We ran r2SCAN+SOC on neutral interstitial Pd in tetragonal TiPd₅Si [P4/mmm, #123] (28-atom cell) and found that its electronic DOS in a window of about ±0.4 eV centered on the Fermi energy is 0.333 states/eV per atom.

We ran hybrid DFT (HSE06) on Ga incorporated on the B sublattice in a sheet of BSe (boron monoselenide) (1 in 32) (remark: doubtful: it includes the strain energy of another functional's geometry) and found that its substitutional energy is 0.30 eV.

We ran DFT-LDA on a (101) slab of tetragonal TiTaSi [P4/nmm, #129] (9.6 Å film) (remark: doubtful: it includes the strain energy of another functional's geometry) and found that its E_surf is 3.21 J/m^2.

When the (010) surface of GaAlB2P4 [Cm] (3.5 Å film) is calculated with optB88-vdW, the ionization energy is 5.98 eV.